Computed values

LaInO3 (space group P63/mmc), -1% uniaxial strain along [11-20] by DFT (r2SCAN) → softest optical mode frequency at q = 0 (negative if unstable) 70.16 cm-1, mean electronic dielectric constant ε∞ 4.176, direction-averaged n(0) 2.044
NaAgGa2Te4 (space group I-4, tetragonal), (001) in-plane biaxial strain of -0.75% by DFT-PBEsol → softest optical mode frequency at q = 0 (negative if unstable) 19.93 cm-1
Cd4Zn2Se2Te3S (space group P1), -1% biaxial strain in the (100) plane by hybrid DFT (HSE06) → softest optical mode frequency at q = 0 (negative if unstable) 36.91 cm-1
Sr2Ag2Al (space group Immm, orthorhombic) by MACE-MPA-0 (machine-learned potential) → softest optical mode frequency at q = 0 (negative if unstable) 71.92 cm-1